Calculated properties

* NaBiF6 (Fm-3m): GGA-PBEsol calculated widest gap near the Fermi level 5.215 eV, calculated gap between filled and empty levels 2.898 eV
* Sb, (0001) slab, roughly 15 Å in thickness, outermost Sb sites occupied by Bi: HSE06 hybrid DFT (remark: doubtful: the step to a band edge, which was taken from another method's bands, may not hold here) work function 3.94 eV
* NbTi3O8 (No. 65): WC density of states within about 0.4 eV of the Fermi level 0.495 states/eV per atom
* ZrGeTe4 (No. 36), Bi_Te (site 1 of 4), 1-in-24 replacement: DFT-LDA (remark: doubtful: it includes the strain energy of another functional's geometry) substitution energy 0.68 eV